Computed values

When the (001) surface of Co-Pt compound CoPt2 (I4_1/amd) (5.7 Å film) is calculated with HSE06 hybrid DFT, the net magnetic moment is 1.02 μB/atom.

When the Mn-Fe-Pd-Ni compound Mn2FePd3Ni3 (R32) is calculated with DFT (PBEsol) (remark: not the ground state), the net magnetic moment is 1.38 μB/atom.

When the Mn-Co-Cu-Al compound MnCoCuAl (F-43m) is calculated with DFT (PBEsol), the net magnetic moment is 0.97 μB/atom.

We ran r2SCAN meta-GGA on the indium manganese fluoride InMnF3 (C2/m) (remark: not the ground state) and found that its net magnetic moment is 1.00 μB/atom.

We ran DFT (PBEsol) on the (110) surface of inverse Heusler CoMn2Sb (6.3 Å film) (remark: doubtful) and found that its net magnetic moment is 1.34 μB/atom.

We ran DFT (PBEsol) on the (001) surface of orthorhombic dysprosium orthoaluminate (5.2 Å film) and found that its net magnetic moment is 1.00 μB/atom.

When the (0001) surface of hexagonal Pt3U (9.9 Å film) is calculated with DFT-LDA, the net magnetic moment is 0.33 μB/atom.

When the (110) surface of Co-Pt-Cu compound CoPtCu2 (P4mm) (7.5 Å film) is calculated with HSE06 hybrid DFT, the net magnetic moment is 0.61 μB/atom.